Calculated properties

| crystal | symmetry | method | result |
|---|---|---|---|
| cubic perovskite PbSnO3 | Pm-3m | MACE-MPA-0 (machine-learned potential) | shear modulus (Hill average) 76.26 GPa; Young's modulus (Hill average) 195.3 GPa; elastic constant C11 258.1 GPa; elastic constant C12 93.30 GPa; elastic constant C44 72.41 GPa |
| ordered BiSbS0.5Te0.5Se2 | Pm, #6 | PET-OMAD-S+D3(BJ) (machine-learned potential) | shear modulus (Hill average) 20.22 GPa; Young's modulus (Hill average) 52.64 GPa; highest zone-centre vibration of the computed cell 231.0 cm⁻¹; energy of mixing from Bi2Sb2STe5 and Bi2Sb2SSe5 in the Pm structure -3.615 meV/atom |
| ZrSiC2 | Pmc21 | PET-MAD-S 1.6 (machine-learned potential) | shear modulus (Hill average) 55.29 GPa; Young's modulus (Hill average) 149.0 GPa |
| Mg3S2Se3TeZn3 | Pm, #6 | MACE-MPA-0 (machine-learned potential) | shear modulus (Hill average) 19.15 GPa; Young's modulus (Hill average) 50.81 GPa; highest zone-centre vibration of the computed cell 308.3 cm⁻¹; energy of mixing from Zn6S2Se3Te and Mg6S2Se3Te in the Pm structure 15.30 meV/atom; Poisson's ratio (Hill average) 0.327; longitudinal speed of sound in a polycrystal 4.406 km/s |